Formula, Symmetry, Functional, Shear modulus of elasticity [GPa], Modulus of elasticity in tension [GPa], Poisson ratio, Density ρ [g/cc], Bulk modulus under hydrostatic loading [GPa], Universal anisotropy index A^U
NbGeSb, P4/nmm, DFT-r2SCAN, 92.0, 224, 0.22, 8.31, 132, 0.10